gaseous Ga(hfac), name: (hexafluoroacetylacetonato)gallium by G0W0@ωB97X-D3(BJ)//ωB97X-D3(BJ) (remark: not checked against measurements) -> BE of occupied level 20 (levels counted from the highest, degeneracies grouped) 24.0 eV, BE of occupied level 21 (levels counted from the highest, degeneracies grouped) 24.9 eV, BE of occupied level 22 (levels counted from the highest, degeneracies grouped) 25.9 eV, BE of occupied level 23 (levels counted from the highest, degeneracies grouped) 26.5 eV, BE of occupied level 24 (levels counted from the highest, degeneracies grouped) 26.6 eV, BE of occupied level 25 (levels counted from the highest, degeneracies grouped) 32.9 eV